Computed values

With PBEsol ΔSCF on r2SCAN+rVV10 geometries, we obtain for a surface Co atom (bonded to 7 Si, and to Si of the adsorbate; 0.5 Å below the adsorbate-free surface's top heavy atom) beside reacted SiH3Cl (split into SiH3 (on Co and Si) and Cl (on Co and Si)) on (111)-oriented CoSi2 with a bare surface ending in the atomic planes Si, Co, Si (coverage 0.91 × 10¹⁴ cm⁻²) (remark: its lab check passed, but had no case like this; its calibration, in a metal, may not carry over; other products may be lower) an E_B(Co 2p3/2) (E_F = 0, calibrated to one experimental line) of 778.86 eV.
Calculations on S migration along the Σ5 (310)[001] symmetric tilt grain boundary in fcc Ag with DFT-PBEsol (remark: the same calculation in r2SCAN missed its lab check; may depend on the cell's width) yield a Q = E_f + E_m along [1-30] (E_f = 0 if no defect must form) of 1.02 eV, an activation energy in the easiest direction minus the bulk value of -0.94 eV and a Q_gb,min − Q_bulk + E_seg of -1.53 eV.
Calculations on the isolated neutral Li–Hg diatomic system (lowest state found, E(AB) − E(A) − E(B)) with scalar-relativistic r2SCAN (remark: not checked against measurements) yield an energy relative to the separated atoms at R = 0.4 Å of 765.3 eV, an energy relative to the separated atoms at R = 0.45 Å of 551.6 eV, an energy relative to the separated atoms at R = 0.5 Å of 406.6 eV, an energy relative to the separated atoms at R = 0.6 Å of 234.7 eV, an energy relative to the separated atoms at R = 0.7 Å of 143.8 eV and an energy relative to the separated atoms at R = 0.8 Å of 91.33 eV.
With r2SCAN on r2SCAN+rVV10 geometries, we obtain for a surface Ni atom (bonded to 4 Si, and to N of the adsorbate; 0.1 Å above the adsorbate-free surface's top heavy atom) beside intact adsorbed benzotriazole on clean NiSi(010) surface (indexed in Pnma with b as the shortest axis) (coverage 0.89 × 10¹⁴ cm⁻²) (remark: the thin slab distorts; the surface is metastable, as it has a lower form) a Bader charge on Ni in the ground state of -0.29 e and a final-state Bader charge of Ni, including the core-hole charge of 0.05 e.
Calculations on the F interstitial at an extrinsic (111) SF in Cu in Fm-3m with DFT-r2SCAN (remark: not checked against measurements) yield an E_seg at the most favorable fault site, negative for attraction to the fault of -0.157 eV.
Calculations on a C atom (in C6H18HfMgN3O; bonded to 3 H and N; one of 6 alike) of the adsorbed product of the step Mg-O-H* + Hf(NMe2)4 → Mg-O-Hf(NMe2)3* + HNMe2 (earlier: MgCp2 binds at O-H and loses Cp as CpH, then H2O replaces the grafted group's Cp with OH, releasing CpH) on (101)-oriented α-cristobalite SiO2 with a single-silanol surface concentration of 4.9 × 10¹⁴ cm⁻² (coverage 0.61 × 10¹⁴ cm⁻²) with PBEsol ΔSCF on r2SCAN+rVV10 geometries (remark: not checked against measurements; the product may have lower forms) yield a C 1s ΔBE (ref.: C bound to 3 H and 1 N in gaseous Hf[N(CH3)2]4) of 0.43 eV.
With DFT (LDA), we obtain for (Li, B)-codoped w-ZnO with Li on 4.17% and B on 4.17% of cation sites (stress-free, Zn44Li2B2O48 SQS supercell, one configuration) (remark: the same calculation in r2SCAN+rVV10 missed its lab check) an ordinary component of the high-frequency dielectric tensor, E ⊥ c of 4.75 and an ε_∞,∥ of 4.81.
Calculations on the gas-phase reaction MoF4 + NH3 → MoF3(NH2) + HF with r2SCAN-D4//PBE0-D3(BJ) (remark: not checked against measurements; the saddle lies below the separated products; the barrier from the reactants' complex may be much higher) yield a single-step enthalpy of the transition state relative to separated reactants at 298 K of 16.8 kJ mol⁻¹.
With DFT-r2SCAN, we obtain for a Zn atom (bonded to 5 O; to 4 O without the defect; 3.70 Å from the defect) at an O vacancy (charge 0; the missing O was bonded to 1 Ga and 3 Zn; nearest metals Ga at 1.6 Å, Zn at 1.6 Å, Zn at 1.9 Å, Zn at 2.5 Å and Zn at 3.3 Å) in non-crystalline In–Ga–Zn oxide with [In]:[Ga]:[Zn] = 1:3:6 (remark: such values missed their lab check; a learned potential made the glass) a C_Q(⁶⁷Zn) of -18.4 MHz and an electric field gradient asymmetry parameter of 0.74.
With transition-state theory on rev-vdW-DF2//r2SCAN+rVV10, we obtain for the reaction W(CO)6 → W(CO)5* + CO on a-Si3N4 slab terminated by NH2 (4.3 nm⁻²) and NH (4.3 nm⁻²) (1.16 nm² slab cell, gas phase at 10 Pa) (remark: this method missed its lab check on sticking probabilities; its edge-sharing tetrahedra may be unusually reactive; one patch of a glass that a learned potential made; the slab has a lower form; with estimated vibrations) an Arrhenius activation energy for reaction from the adsorbed state (250 °C) of 1.25 eV, a lg(k/s⁻¹) for the reaction starting from the adsorbed state, 250 °C of 0.3, a log k_b (base 10, backward reaction, s⁻¹) at 250 °C of 3.2 and a log10 of the reaction probability at 250 °C of -13.2.
Calculations on YNi4Si in Cmmm (cell chosen so that a < b) with DFT-r2SCAN (remark: not checked against measurements) yield a ρ₀λ product along a (constant mean free path approximation) of 14.9 ×10⁻¹⁶ Ω m², a product of bulk resistivity and electron mean free path for current along b, with constant mean free path of 9.54 ×10⁻¹⁶ Ω m², a c-axis ρ₀λ figure of merit in the constant-mean-free-path approximation of 10.4 ×10⁻¹⁶ Ω m² and a direction-averaged ρ₀λ product (constant mean free path approximation) of 11.2 ×10⁻¹⁶ Ω m².
Calculations on the gas-phase reaction La(SMe)3 → La(SMe)2 + SMe with PBE0-D3(BJ) yield a d(La-S) to the leaving ligand in the reactant of 2.665 Å, a total Wiberg-Mayer bond order to the dissociating ligand of 1.04, a reciprocal of the compliance constant of the bond that breaks of 144 N/m, a Q_Bader(L), L = leaving ligand, reactant geometry of -0.63 e and an unrelaxed electronic dissociation energy of 387 kJ mol⁻¹.
Calculations on a Ga atom (bonded to 4 O at 1.81 to 1.85 Å) (the lower in coupling of 2 such) in a-InGaZnO4 (low density, 5.24 g/cc) (defect-free quenched configuration #8) with HSE06 on r2SCAN geometries (remark: such values missed their lab check; a learned potential made the glass) yield a ⁷¹Ga quadrupolar coupling constant C_Q of -7.8 MHz.
Calculations on PdSi in Pnma (0.2 at.% Si-rich) with r2SCAN + transition-state theory with r2SCAN vibrations (remark: this method missed its lab check on diffusion in compounds; a lower path may exist) yield an activation energy for net-transport (non-tracer) diffusion of whole formula units along the a axis at 300 °C of 2.39 eV, a base-10 logarithm of the formula-unit diffusion coefficient for net, non-tracer transport parallel to a, in cm²/s, at 100 °C of -34.1, a base-10 logarithm of the formula-unit diffusion coefficient for net, non-tracer transport parallel to a, in cm²/s, at 300 °C of -22.5, a base-10 logarithm of the formula-unit diffusion coefficient for net, non-tracer transport parallel to a, in cm²/s, at 400 °C of -19.4, an a-axis Arrhenius prefactor of the formula-unit diffusivity for net mass transport, non-tracer of 0.03 cm²/s and an activation volume for net-transport (non-tracer) diffusion of whole formula units along the a axis of 0.93 atomic volumes.
Calculations on the reaction Zn* + THF(g) → Zn(THF)* at a top Zn atom (originally bonded to 4 Cl) on δ-ZnCl2(100) surface (surface unit cell of 1.82 nm²) with HSE06-D3(BJ)//r2SCAN+rVV10 (remark: not checked against measurements) yield a ligand uptake energy (negative = exothermic) of -0.64 eV.
Calculations on CH2F2/Si(100)-(2×1)-Cl (one Cl bonded to each dimer atom) (adsorbed as the whole molecule, 0.85 per square nanometre) with rev-vdW-DF2//r2SCAN+rVV10 (remark: not checked against measurements) yield an adsorbate binding energy E_b (more negative = stronger binding) of -0.14 eV.
With rev-vdW-DF2, we obtain for the surface step CH2CCH* + O* → CHCCH* + OH* on the (110) face of molybdenum a C-H bond length in the transition state (breaking bond) of 1.52 Å, a TS H···O distance (bond formation) of 1.24 Å, a ν‡ (magnitude of the imaginary frequency, fixed slab) of 1462 cm⁻¹, a net Bader charge of the adsorbate at the transition state of -2.43 e and a ΔZPE‡ (forward) of -0.18 eV.
With harmonic transition-state theory on RPBE//rev-vdW-DF2, we obtain for *CH3CH(CH3)OH → *CH3C(CH3)OH + *H over Co(0001) a 200 °C forward rate constant, log10(k/s⁻¹) of -0.7, a 300 °C forward rate constant, log10(k/s⁻¹) of 1.6, a 400 °C forward rate constant, log10(k/s⁻¹) of 3.3, a log10 of the reverse rate constant in s⁻¹ at 300 °C, per site at unit coverages of 8.0 and a log10 of the reaction probability per gas-surface collision at 300 °C of -16.0.
Calculations on the etch step *OH + *OH → *O + H2O(g) (H2O forming from OH and a neighbouring OH; once the site has reacted with 2 HF) on bare r-TiO2(110) (r = rutile) (surface unit cell of 1.15 nm²) with r2SCAN+rVV10 (remark: not checked against measurements; other bonds change too; sensitive to the slab's thickness; the initial surface may have a lower form) yield a reaction energy to the separated products, at the best site found of 1.23 eV.
With ωB97M-V//ωB97X-D3(BJ), we obtain for gaseous TiMeF (name: fluoro(methyl)titanium) (remark: the singlet is spin-contaminated, so the true gap is probably about twice this) a singlet energy relative to the triplet (without ZPE) of 0.34 eV.
Calculations on gaseous V(NH2)3 (name: triamidovanadium) with ωB97M-V//ωB97X-D3(BJ) (remark: the singlet is spin-contaminated, so the true gap is probably about twice this) yield a singlet energy relative to the triplet (without ZPE) of 0.41 eV.
Calculations on the reaction Si-N + H2O → Si-OH + H-N of one molecule with one Si-N bond in amorphous SiBCN with 8% H (modelled as Si28B24N54C8H10) (at the bond with the lowest transition state found) with PBE0-D3(BJ) on r2SCAN+rVV10 geometries (remark: barely checked against measurements; the glass is a bond-switching model; this glass's gap and easiest reactions may be those of defects; probably about 0.2 eV too low, to judge by coupled cluster on molecules; the molecule may have easier ways to react) yield a reaction barrier measured from the molecule's most stable state beside the bond of 0.23 eV.
With optB86b-vdW, we obtain for a bilayer of α-In2Se3-type Ga2S3 (fourfold side down) midway between AbBcA BcCaB and AbBcA CaAbC stacking (sites lettered from the bottom, anions in capitals) (remark: not checked against measurements; sensitive to the choice of valence shells) an energy relative to AbBcA BcCaB stacking of 17.62 meV per unit cell and a vertical separation between the closest atomic planes of neighboring layers of 3.213 Å.
With PBEsol (partly with r2SCAN force constants) + T-matrix, we obtain for Sb on Al's site in zinc-blende AlP in F-43m (neutral) (remark: not checked against measurements; from a small supercell, whose images affect the defect strongly; the force constants are rough) a phonon-scattering resonance frequency f_res of 1.4 THz.